{"compound": "InGa2SbAs2", "space_group": "#156", "method": "MACE-MPA-0 (machine-learned potential)", "arithmetic mean of the Voigt and Reuss shear moduli [GPa]": 24.22, "Young's modulus (Voigt–Reuss–Hill average) [GPa]": 62.71, "second-order elastic constant C11 [GPa]": 88.58, "second-order elastic constant C12 [GPa]": 34.00, "second-order elastic constant C13 [GPa]": 28.47, "second-order elastic constant C33 [GPa]": 98.65}
{"compound": "CuAu-ordered InGaSb2", "space_group": "P-4m2", "method": "PBEsol", "remark": "doubtful", "arithmetic mean of the Voigt and Reuss shear moduli [GPa]": 22.54, "Young's modulus (Voigt–Reuss–Hill average) [GPa]": 58.26, "second-order elastic constant C11 [GPa]": 76.85, "second-order elastic constant C12 [GPa]": 27.33, "second-order elastic constant C13 [GPa]": 35.47, "second-order elastic constant C33 [GPa]": 70.40}